{"formula": "MoIrRu3Ni3", "sg": "P-4m2", "xc": "MACE-MPA-0 (machine-learned potential)", "average volume per atom [Å³/atom]": 13.1}
{"formula": "Ba₃Mg₃In₂Ga", "sg": "No. 189", "case": "(11-20) biaxial strain, ε = +1%", "xc": "r²SCAN+SOC", "computed energy gap [eV]": 0.00}